First-principles data

Crystal & Space group & System & Functional & Remark & Result \\
\hline
V2NiSe4 & - & (010)-oriented film, thickness ≈ 8 Å, S substituted for the outermost Se & DFT (r2SCAN) & doubtful & density of states N(E) averaged over approximately E_F ± 0.2 eV 0.300 states/eV per atom; spin polarisation near the Fermi level -0.76 %; maximum atom-resolved spin moment 2.061 Bohr magnetons \\
orthorhombic NaNiO2 (sodium nickel oxide) & Pmmn & (100) facet, 11.2 Å thick layer & mBEEF & - & density of states N(E) averaged over approximately E_F ± 0.2 eV 0.308 states/eV per atom; spin polarisation near the Fermi level -13.38 %; maximum atom-resolved spin moment 1.560 Bohr magnetons \\
(010) orthorhombic Al3Au3La surface & Pmmn & 10.6 Å thick layer & DFT (r2SCAN) & - & density of states N(E) averaged over approximately E_F ± 0.2 eV 0.450 states/eV per atom \\
(10-11) rhombohedral Ni3Rh2 surface & R-3m & 8.9 Å thick layer & hybrid DFT (HSE06) & - & density of states N(E) averaged over approximately E_F ± 0.2 eV 0.369 states/eV per atom; spin polarisation near the Fermi level -10.00 %; maximum atom-resolved spin moment 1.252 Bohr magnetons \\
NiCu2 & P-3m1 & (0001) surface, 6.1 Å film & r2SCAN+rVV10 & - & density of states N(E) averaged over approximately E_F ± 0.2 eV 0.607 states/eV per atom \\
(11-20) hexagonal Zr4C2TeSe surface & P-6m2 & 5.2 Å thick layer & DFT (LDA) & - & density of states N(E) averaged over approximately E_F ± 0.2 eV 0.544 states/eV per atom \\
V4Pt & R-3m & - & TASK & - & density of states N(E) averaged over approximately E_F ± 0.2 eV 0.869 states/eV per atom \\
(100) tetragonal AgPd2Sc2 surface & P4/mbm & 14.7 Å thick layer & SOGGA & doubtful & density of states N(E) averaged over approximately E_F ± 0.2 eV 0.773 states/eV per atom \\
(101) tetragonal Ni2TiSi3 surface & I4/mmm & 11.0 Å thick layer & DFT (r2SCAN) & - & density of states N(E) averaged over approximately E_F ± 0.2 eV 0.424 states/eV per atom \\
SrScIn & - & (100) film, about 7 Å thick (on the ordered crystal's own axes), with Sn for the outermost In & HSEsol & - & density of states N(E) averaged over approximately E_F ± 0.2 eV 0.780 states/eV per atom \\
orthorhombic YGe & Pnma & - & HSEsol & - & density of states N(E) averaged over approximately E_F ± 0.2 eV 0.365 states/eV per atom \\
(001) tetragonal Au8Rh surface & I4/mmm & 6.1 Å thick layer & DFT (r2SCAN) & - & density of states N(E) averaged over approximately E_F ± 0.2 eV 0.550 states/eV per atom \\